| crystal | system | theory | remark | result |
|---|---|---|---|---|
| reaction TiH(N(CH3)2)2Cl* → Ti(N(CH3)2)2Cl* + H* on Al-terminated Al3Ti(110) | - | RPBE//rev-vdW-DF2 | this method puts whole depositions too far uphill | ΔrE for separately adsorbed species 0.21 eV |
| amorphous Al2O3 on amorphous InGaZnO4 | O atom (bonded to 1 Al at 1.72 Å, 1 Zn at 1.87 Å and 1 In at 2.08 Å; 3.1 Å from the defect's centre; 2.0 Å into the amorphous InGaZnO4 from the interface) at an O vacancy with added 2 F (charge 0; 0.5 Å into the amorphous Al2O3 from the interface) in a stack | r2SCAN ΔSCF on HSE06 geometries | atoms' shifts narrowly missed their lab check; one small model of the interface; includes a wider rearrangement of the stack; atoms move off their sites | O 1s core-level shift with respect to the mean binding energy in the interior of a-InGaZnO4 without the defect 0.54 eV |